{"formula": "trigonal CoAuIn (11-20) surface", "sg": "P3m1", "case": "film thickness 4.4 Å", "xc": "DFT-r2SCAN", "density of states within about 0.2 eV of the Fermi level [states/eV per atom]": 0.510, "spin polarisation near the Fermi level [%]": -10.03, "largest spin moment on one atom [μB]": 1.985}
{"formula": "V3Ru2Fe2", "sg": "R-3m", "case": "(0001) surface, 17.7 Å film", "xc": "DFT-r2SCAN", "remark": "doubtful", "density of states within about 0.2 eV of the Fermi level [states/eV per atom]": 0.692, "spin polarisation near the Fermi level [%]": -3.94, "largest spin moment on one atom [μB]": 2.880}
{"formula": "tetragonal ordered W0.5Mo0.5Ge2 (110) surface", "sg": "P4/mmm", "case": "film thickness 4.7 Å", "xc": "r2SCAN+SOC", "density of states within about 0.2 eV of the Fermi level [states/eV per atom]": 0.649}
{"formula": "tetragonal Au8Cu", "sg": "I4/mmm", "xc": "DFT-PBEsol", "density of states within about 0.2 eV of the Fermi level [states/eV per atom]": 0.263}
{"formula": "tetragonal TaRh2Al (110) surface", "sg": "P4/mmm", "case": "film thickness 8.1 Å", "xc": "r2SCAN+SOC", "density of states within about 0.2 eV of the Fermi level [states/eV per atom]": 0.721}
{"formula": "trigonal Zr4CN3", "sg": "P-3m1", "xc": "DFT (LDA)", "density of states within about 0.2 eV of the Fermi level [states/eV per atom]": 0.278}
{"formula": "monoclinic ordered Hf0.25Zr0.5Ti0.25N", "sg": "C2/m", "xc": "SOGGA", "density of states within about 0.2 eV of the Fermi level [states/eV per atom]": 0.365}
{"formula": "trigonal PdNiIn2Bi (11-20) surface", "sg": "P3m1", "case": "film thickness 6.7 Å", "xc": "DFT-HSE06", "density of states within about 0.2 eV of the Fermi level [states/eV per atom]": 0.393}